Computed values

Within r2SCAN on r2SCAN+rVV10 geometries, a Si atom (in a molecule with no bond to the surface; bonded to 3 O and C) of intact adsorbed SiMe(OMe)3 on SiO₂(101) (α-cristobalite, single SiOH: 4.9 nm⁻²) (coverage 0.61 per nm²) is found to have a ground-state q_Bader(Si) of 3.10 e, a final-state partial charge on Si from Bader analysis, including the charge of the core hole of 2.98 e and a core-hole-induced increase in the adsorbate's Bader electron count (overestimates CT) of 0.07.